clean C54-TiSi2(001), surface Si atom (bonded to 2 Si and 4 Ti, and to Ru of the adsorbate; 0.1 Å above the adsorbate-free surface's top heavy atom) beside intact adsorbed RuCp2, 0.64 nm⁻² coverage by r2SCAN+rVV10 (remark: the thin slab distorts; the surface is metastable, as it has a lower form; partly dissociated, with a bond stretched by over 18%) -> minimum bond distance r_min(Si–Si) 2.57 angstrom, longest Si–Si bond length 2.61 angstrom, Si-Ti bond length (min) 2.60 angstrom, max. Si-Ti bond distance 2.88 angstrom, Si(surface)-Ru(adsorbate) bond distance 2.36 angstrom